{"formula": "ordered Hf0.5Ti1.5Mn", "sg": "P4/mmm", "xc": "DFT (r2SCAN)", "site moments (Hf) [μB]": 0.09, "site moments (Mn) [μB]": 2.79}
{"formula": "Th2Co17", "sg": "R-3m", "xc": "DFT (r2SCAN)", "site moments (Th) [μB]": -0.38}
{"formula": "AmSn(PO4)2", "sg": "C2/m", "xc": "DFT (r2SCAN)", "site moments (Am) [μB]": 6.39}
{"formula": "Fe2Pd4Pt3 intermetallic", "sg": "C2/m", "xc": "DFT (r2SCAN)", "site moments (Fe) [μB]": 3.51}
{"formula": "V3Mn4Fe intermetallic", "sg": "P4/mmm", "xc": "DFT (r2SCAN)", "site moments (Fe) [μB]": 3.04}
{"formula": "Ti6CoNi5 intermetallic", "sg": "C2/m", "xc": "DFT (r2SCAN)", "site moments (Co) [μB]": -1.42}
{"formula": "SrCdMnF6 (strontium cadmium manganese fluoride)", "sg": "P42nm", "xc": "r2SCAN+U", "site moments (Mn) [μB]": 4.28}
{"formula": "FeNp2N3 (iron neptunium nitride)", "sg": "Immm", "xc": "DFT (r2SCAN)", "site moments (Fe) [μB]": -2.21, "site moments (Np) [μB]": 2.88}
{"formula": "RbTlPuCl6 (rubidium thallium plutonium chloride)", "sg": "Cc", "xc": "r2SCAN+U", "site moments (Pu) [μB]": 3.86}
{"formula": "CsNa2Pu2Br7", "sg": "I4/mmm", "xc": "r2SCAN+rVV10", "site moments (Pu) [μB]": 5.48}
{"formula": "RbUSeS", "sg": "R3m", "xc": "r2SCAN+rVV10", "site moments (U) [μB]": 2.58, "site moments (Se) [μB]": -0.04}
{"formula": "C14H12CoN8", "sg": "P-1", "xc": "r2SCAN+rVV10", "site moments (Co) [μB]": 2.40}